DFT results

* BaLaH5 (space group C2/c): HSE06 average distance from the H site to its first coordination shell 2.738 angstrom
* KSnHI2 (space group P2_1/m): rVV10 average distance from the H site to its first coordination shell 1.876 angstrom